{"compound": "Ni3Se2S", "space_group": "No. 63", "method": "r²SCAN linear response, mean field", "mean-field Néel temperature by linear response [K]": 735}
{"compound": "LiRuO3", "space_group": "R32", "system": "transition: Néel", "method": "PBE linear response, mean field", "mean-field Néel temperature by linear response [K]": 785}
{"compound": "CaFe2S4", "space_group": "I422", "method": "r²SCAN linear response, mean field", "mean-field Néel temperature by linear response [K]": 1834}
{"compound": "Rb3Pd2PtF9", "space_group": "No. 164", "method": "r²SCAN linear response, mean field", "mean-field Néel temperature by linear response [K]": 1071}